Computed values

formula, space group, system, functional, remark, result
SnWV, No. 139, "(1 0 1) surface, 12.5 Å slab", r2SCAN+SOC, -, electron work function 3.95 eV
HfPtZn, P-62m, -, hybrid DFT (HSE06), -, c33 191.5 GPa; c44 77.88 GPa; Poisson's ratio from the Hill-averaged bulk and shear moduli 0.339
AgAu4Pt, No. 36, "(1 1 0) surface, 8.4 Å slab", DFT (LDA), doubtful, DOS within ~0.2 eV of EF 0.465 states/eV per atom
AlAg7, No. 139, -, DFT (PBEsol), -, ΔEf -0.05 eV/atom
WCrV2, No. 44, -, DFT (r2SCAN), -, volumetric mass density 10.44 g/cm³; average nearest-neighbor distance 2.563 Å; average distance d_avg from V to the 8 nearest atoms 2.604 Å; average distance d_avg from Cr to the 8 nearest atoms 2.572 Å
Ag2CuAl5, Cmmm, -, MS-B86bl, -, computed energy band gap 0.00 eV
Pt2CoZr, No. 139, "(1 0 0) surface, 3.9 Å slab", PBEsol+DMFT, -, computed energy band gap 0.00 eV
Ru2Ge, No. 62, -, DFT (PBEsol), -, DOS within ~0.4 eV of EF 0.868 states/eV per atom
BaCa2LaNi, P4/mmm, "neutral Ni vacancy, 30-atom cell, from the pure elements", r2SCAN+rVV10, -, formation energy E_f 0.39 eV
NaSO4, No. 2, "(0 0 1) surface, 11.5 Å slab", DFT (r2SCAN), -, IP 7.67 eV
SrH4N2, No. 141, "(1 1 0) surface, 5.8 Å slab", hybrid DFT (HSE06), -, γ_surf 0.32 J m-2
Co2FeScSb2, No. 31, "(0 1 0) surface, 8.2 Å slab", DFT (r2SCAN), -, DOS within ~0.2 eV of EF 0.554 states/eV per atom; spin polarization near the Fermi level 4.76 %; maximum spin magnetic moment on a single atom 3.090 Bohr magnetons
CuPdRbF5, No. 74, "neutral antisite Pd on the Cu sublattice (Pd_Cu), 32-atom supercell, referenced to the pure elements", SevenNet-0 (machine-learned potential), -, formation energy E_f 1.13 eV
ZnAuLaCa, No. 216, -, DFT (PBEsol), -, V/N 24.3 A^3/atom
IrUSi3, No. 107, "(1 0 0) surface, 6.2 Å slab", DFT (PBEsol), -, γ_surf 1.67 J m-2
Pd3AgTe, P21/m, "(010) surface, 9.4 Å film", hybrid DFT (HSE06), -, electron work function 4.64 eV